Calculated properties

amorphous form of InGaZnO4, In atom (bonded to 6 O; 3.95 Å from the defect) at interstitial H (charge -1; as a hydroxyl; nearest metals Zn at 2.4 Å, Zn at 2.6 Å, In at 2.8 Å, In at 2.8 Å and In at 2.9 Å) by DFT (r2SCAN) (remark: such values missed their lab check, which had only other elements; a learned potential made the glass; it may ionize in a larger cell; metals trap two of the electrons, and in HSE06 such forms are almost never as stable as charge +1) -> quadrupole coupling C_Q of ¹¹⁵In 240 MHz, field-gradient asymmetry η 0.63